Simulation summary

1. RuCoCuAl (space group P4mm), applied [001]–[110] shear of +3%: HSE06 (remark: doubtful: the cells may be in different spin or electronic states, so their differences needn't come from the stated change) density of states N(E) averaged over approximately E_F ± 0.2 eV 0.350 states/eV per atom, spin polarisation in the vicinity of the Fermi level -43.81 %, maximum local spin moment 1.746 Bohr magnetons
2. Ag2LaRh (space group Cmcm): PBEsol density of states N(E) averaged over approximately E_F ± 0.2 eV 0.579 states/eV per atom
3. CrCu2 (space group I4/mmm): MS2 (remark: not the ground state; doubtful) density of states N(E) averaged over approximately E_F ± 0.2 eV 0.826 states/eV per atom, ⟨v_F⟩ 3.459 10⁵ m/s
4. Ir3Pt5 (space group P4/mmm): r²SCAN+rVV10 (remark: doubtful) density of states N(E) averaged over approximately E_F ± 0.2 eV 1.553 states/eV per atom
5. PdAu2Al4 (space group R-3m): HSE06 density of states N(E) averaged over approximately E_F ± 0.2 eV 0.306 states/eV per atom
6. FeMn2Ni (space group P2/m), on the lattice of FePd2Ni: r²SCAN+SOC density of states N(E) averaged over approximately E_F ± 0.2 eV 0.820 states/eV per atom, maximum local spin moment 3.651 Bohr magnetons, magnitude of the largest atomic orbital magnetic moment 0.055 Bohr magnetons
7. WCu7 (space group Fm-3m): HSE06 density of states N(E) averaged over approximately E_F ± 0.2 eV 0.774 states/eV per atom
8. Zn2EuSb2 (space group P-3m1): PBEsol+SOC density of states N(E) averaged over approximately E_F ± 0.2 eV 0.871 states/eV per atom, maximum local spin moment 6.536 Bohr magnetons, magnitude of the largest atomic orbital magnetic moment 0.298 Bohr magnetons
9. Sc4Bi2PSe (space group P4/mmm): LDA (VWN) density of states N(E) averaged over approximately E_F ± 0.2 eV 0.324 states/eV per atom
10. Co5Fe3 (space group Pmmm): PBEsol density of states N(E) averaged over approximately E_F ± 0.2 eV 0.997 states/eV per atom, spin polarisation in the vicinity of the Fermi level -70.73 %, maximum local spin moment 2.660 Bohr magnetons
11. Ta4Au (space group Fmmm), under biaxial strain of +1.6% in the (001) plane: PBEsol density of states N(E) averaged over approximately E_F ± 0.2 eV 0.927 states/eV per atom, E_strained − E_unstrained 4.923 meV/atom, ⟨σ_∥⟩ (tension positive) 3.435 GPa
12. IrCo3 (space group Imm2): PBEsol density of states N(E) averaged over approximately E_F ± 0.2 eV 1.115 states/eV per atom, ⟨v_F⟩ 2.721 10⁵ m/s, spin polarisation in the vicinity of the Fermi level -12.65 %, maximum local spin moment 1.658 Bohr magnetons
13. BaSrZnLaTe4 (space group P2/m): HSE06 density of states N(E) averaged over approximately E_F ± 0.2 eV 0.474 states/eV per atom, G_H 13.31 GPa, Young's modulus (Voigt–Reuss–Hill average) 34.65 GPa, Voigt-Reuss-Hill Poisson ratio ν_VRH 0.302, polycrystalline longitudinal elastic wave velocity v_l 2.914 km s⁻¹, transverse sound velocity v_t of the polycrystalline aggregate 1.552 km s⁻¹
14. TaSb (space group P2_13): WC density of states N(E) averaged over approximately E_F ± 0.2 eV 0.727 states/eV per atom
15. Ta3W5 (space group R32): r²SCAN density of states N(E) averaged over approximately E_F ± 0.2 eV 0.730 states/eV per atom
16. PtMo2Se4Te2 (space group P-6m2): LDA density of states N(E) averaged over approximately E_F ± 0.2 eV 0.253 states/eV per atom
17. Nb3Zr2W3 (space group Immm), applied [100]–[001] shear of +3.6%: HSE06 density of states N(E) averaged over approximately E_F ± 0.2 eV 0.779 states/eV per atom, E_strained − E_unstrained 4.620 meV/atom, τ 2.225 GPa
18. Ta5Cr3 (space group P4/mmm), on the lattice of Ta5Mo3: WC density of states N(E) averaged over approximately E_F ± 0.2 eV 1.266 states/eV per atom
19. SrAu2Ga2 (space group P4/nmm): PBEsol+D3(BJ) density of states N(E) averaged over approximately E_F ± 0.2 eV 0.428 states/eV per atom
20. Ni5Ag3 (space group Fmmm), -3.6% uniaxial strain along [100]: PBEsol density of states N(E) averaged over approximately E_F ± 0.2 eV 1.399 states/eV per atom, spin polarisation in the vicinity of the Fermi level -63.56 %, maximum local spin moment 0.462 Bohr magnetons, E_strained − E_unstrained 11.03 meV/atom, uniaxial tensile stress (negative in compression) -8.390 GPa
21. WAs (space group I4_1md): LDA+SOC density of states N(E) averaged over approximately E_F ± 0.2 eV 0.623 states/eV per atom, ⟨v_F⟩ 4.009 10⁵ m/s
22. Hg9Li (space group Pmmm): WC density of states N(E) averaged over approximately E_F ± 0.2 eV 0.261 states/eV per atom
23. NbO (space group Pm-3m), uniaxial strain ∥ [111]: +1.5%: PBEsol density of states N(E) averaged over approximately E_F ± 0.2 eV 0.384 states/eV per atom, E_strained − E_unstrained 2.455 meV/atom, uniaxial tensile stress (negative in compression) 4.415 GPa
24. Mo2As3 (space group C2/m), (001) plane strained biaxially by +1.6%, remaining dimensions unchanged: HSE06 density of states N(E) averaged over approximately E_F ± 0.2 eV 0.284 states/eV per atom
25. BaPdSb (space group P6_3/mmc): HSE06 density of states N(E) averaged over approximately E_F ± 0.2 eV 0.433 states/eV per atom
26. C11b Cr2Al (space group I4/mmm), uniaxial strain ∥ [001]: +0.5%: r²SCAN+rVV10 density of states N(E) averaged over approximately E_F ± 0.2 eV 0.769 states/eV per atom, ⟨v_F⟩ 3.071 10⁵ m/s, E_strained − E_unstrained 0.201 meV/atom, uniaxial tensile stress (negative in compression) 1.236 GPa
27. Ta2Au3 (space group I4/mmm), uniaxial strain ∥ [100]: -1%: AM05 density of states N(E) averaged over approximately E_F ± 0.2 eV 0.588 states/eV per atom
28. BaIr2Ga5 (space group Immm), applied [001]–[100] shear of +4.5%: HSE06 density of states N(E) averaged over approximately E_F ± 0.2 eV 0.356 states/eV per atom
29. SnGeCSi5 (space group P222), uniaxial strain ∥ [001]: -1.5%: PBEsol density of states N(E) averaged over approximately E_F ± 0.2 eV 0.167 states/eV per atom, E_strained − E_unstrained 1.301 meV/atom, uniaxial tensile stress (negative in compression) -1.456 GPa
30. Hf4N5 (space group C2/m): HSE06 density of states N(E) averaged over approximately E_F ± 0.2 eV 0.148 states/eV per atom
31. CdSb2 (space group I4_122): TPSS density of states N(E) averaged over approximately E_F ± 0.2 eV 0.114 states/eV per atom
32. D03-ordered Fe3Al, uniaxial strain ∥ [111]: -3.6%: PBEsol density of states N(E) averaged over approximately E_F ± 0.2 eV 0.926 states/eV per atom, ⟨v_F⟩ 2.218 10⁵ m/s, spin polarisation in the vicinity of the Fermi level -24.27 %, maximum local spin moment 2.250 Bohr magnetons, E_MCA (positive: easy axis, negative: easy plane) -0.036 meV/atom, magnetocrystalline anisotropy energy per unit volume (positive values favor an easy axis) -0.517 MJ/m³; vs measured: unstrained Fe3Al (D03, Fm-3m): magnetic anisotropy constant = -0.008 MJ/m³ (300 K, ordered); unstrained Fe3Al (DO3, Fm-3m): ordered moment = 2.18 μB (for Fe, 300 K, Fe_II site, spin moment, corrected to perfect atomic order)